According to HSE06, the (1 1 0) surface plane of AlCuCoRu (F-43m, cubic) (8.2-Å-thick slab) (remark: doubtful) has a vacuum work function of 4.4 eV.
At the r2SCAN+D3(BJ)-ATM level, the (11-20) surface plane of VGe2 (P6222, hexagonal) (4.0-Å-thick slab) shows an E_surf of 1.4 J/m².
According to N12, the (11-20) surface plane of ordered Sc0.5In0.5N (P3m1, trigonal) (8.9-Å-thick slab) has an electron affinity of 3.1 eV.
At the r2SCAN+D3(BJ) level, Bi3S4 (C2/m, monoclinic) shows a D(E) averaged from about 0.4 eV below to about 0.4 eV above E_F of 0.269 states/eV per atom.
According to PET-OMat-S+D3(BJ) (machine-learned potential), Ag2SrBaSb2Se6 (Pm, monoclinic) has a volume of 26 Å3/atom.
At the mBEEF level, Au3YCa2 (C2/m, monoclinic) shows a D(E) averaged from about 0.4 eV below to about 0.4 eV above E_F of 0.574 states/eV per atom.
At the LDA level, a (001)-oriented slab of PtCaH4 (thickness: approx. 10 Å, indexing: ordered cell, substitution: F for outermost H) shows an ionization potential of 5.1 eV.
At the rVV10 level, neutral F at an interstitial site (F(i)) in Mo3TiTe8 (Pmm2, orthorhombic) (24-atom simulation cell) shows a D(E) averaged from about 0.4 eV below to about 0.4 eV above E_F of 0.394 states/eV per atom.
According to HSE06, the neutral Se vacancy (VSe) (site 2 of 2) in Bi3AsSe2 (C2/c, monoclinic) (36-atom supercell, referenced to the pure elements) (remark: doubtful: it includes the strain energy of another functional's geometry) has a formation energy of -0.9 eV.
At the PBEsol level, a neutral Nb-on-Pd antisite defect (NbPd) in PdFe4Nb (F-43m, cubic) (24-atom supercell, referenced to the pure elements) shows a formation energy of -0.3 eV.
According to HSE06, the (010) surface of Li2TlCl3 (Immm) (10.2 Å film) has an ionization potential of 7.4 eV.
According to LDA, a Hf dopant on a Zr site (HfZr) (15-fold site) in CoZr2Ge2 (C2/m, monoclinic) (25% Hf doping) has a D(E) averaged from about 0.4 eV below to about 0.4 eV above E_F of 0.673 states/eV per atom.
At the r2SCAN+D3(BJ)-ATM level, the neutral Cd vacancy (VCd) (site 2 of 5) in HgCd7S7Se (Cm, monoclinic) (32-atom simulation cell) (remark: doubtful: the cell isn't fully relaxed) shows a total spin magnetic moment of the cell of 0.767 Bohr magnetons and a maximum local spin moment of 0.147 Bohr magnetons.
At the r2SCAN+rVV10 level, a Pb dopant on a Hg site (PbHg) in stannite HgCu2GeS4 (1-in-4 replacement) shows a substitution energy of 0.1 eV.
According to PET-OMAD-S (machine-learned potential), the (1 0 0) surface plane of Rh2Ti2Y (I4/mmm, tetragonal) (6.3-Å-thick slab) has an E_surf of 1.7 J/m².
According to PBEsol, a 2D form of 1T-CrTe2 (2 layers thick) has a magnetic moment of 0.8 μ_B/atom.
At the PBEsol level, FrAgSnCl5F (P1) shows a Hill-averaged shear modulus G_H of 4.17 GPa, a VRH Young's modulus of 11.11 GPa, a maximum zone-centre phonon frequency ω_max of the modelled cell of 488.4 cm⁻¹, an enthalpy of mixing ΔH_mix from the P312 end members FrAgSnF6 and FrAgSnCl6 of -16.51 meV/atom, a Voigt-Reuss-Hill Poisson ratio ν_VRH of 0.331 and a longitudinal sound velocity v_l (polycrystalline) of 2.073 km s⁻¹.
According to TM, the (100) surface of LaCuAuGe2 (I-4m2) (8.5 Å film) (remark: doubtful: it includes the strain energy of another functional's geometry) has an E_surf of 1.5 J/m².
According to SCAN+rVV10, Sn2ZrHfS8 (I-4m2, tetragonal) has a calculated E_g of 1.3 eV.
According to PBEsol, a Sn dopant on a Hf site (SnHf) in Hf2ScBa3O9 (P-3m1, trigonal) (1-in-4 replacement) (remark: doubtful: two programs disagree under PBEsol) has a substitution energy of 5.3 eV.
At the HSE06 level, In2Al3P2Sb3 (Imm2, orthorhombic) (remark: doubtful: it includes the strain energy of another functional's geometry) shows an enthalpy of mixing ΔH_mix from the Imm2 end members In5P2Sb3 and Al5P2Sb3 of -8.180 meV/atom.
According to r2SCAN, Sc4InBiN2 (Amm2) has a lattice constant a of 14.51 Å, a cell length b of 3.334 Å, a unit-cell parameter c of 5.766 Å, a density of 6.329 g/cm3, an average nearest-neighbor distance of 2.462 Å and an average distance between In and its 12 nearest neighbours of 3.233 Å.
At the PBEsol level, the (0 0 1) surface plane of Zn3Ag4Zr2 (Fmmm, orthorhombic) (20.1-Å-thick slab) shows a D(E) averaged from about 0.2 eV below to about 0.2 eV above E_F of 0.542 states/eV per atom.
At the N12 level, the (001) surface of SrLa5In6 (Immm) (8.3 Å film) shows a calculated E_g of 0.0 eV.
At the evGW@r2SCAN level, Se substituting for Br in YClBr2 (C2/m) (1 in 16) (remark: doubtful) shows a calculated maximum gap around the Fermi energy of 3.913 eV.
At the HSEsol level, the (110) surface of MnGaB (Cmmm) (8.3 Å film) shows a D(E) averaged from about 0.2 eV below to about 0.2 eV above E_F of 0.278 states/eV per atom, a spin polarization near E_F of -25.09 % and a maximum local spin moment of 3.270 Bohr magnetons.
According to r2SCAN, a vanadium dopant on a Ti site in TiZrHf2O8 (P-42m, tetragonal) (1-in-4 replacement) has a total spin magnetic moment of the cell of 1 Bohr magnetons and a maximum local spin moment of 0.825 Bohr magnetons.
At the HSE06 level, the (001) surface of Sc2O (I41/amd) (12.0 Å film) shows a vacuum work function of 3.2 eV.
According to HSE06, the (1 0 0) surface plane of NiNbTa (Fddd, orthorhombic) (3.8-Å-thick slab) has a calculated E_g of 0.0 eV.
At the r2SCAN level, Ga substituting for Ge in La10Ge3As3 (P-62m) (1 in 6) shows a D(E) averaged from about 0.4 eV below to about 0.4 eV above E_F of 0.910 states/eV per atom.
According to SevenNet-0+D3(BJ) (machine-learned potential), F substituting for O (site 3 of 5) in Gd3TaO7 (C2221) (1 in 28) has a substitution energy of -0.1 eV.
At the r2SCAN level, Zr3Ti3NiSb2 (P31m) shows a D(E) averaged from about 0.4 eV below to about 0.4 eV above E_F of 0.896 states/eV per atom.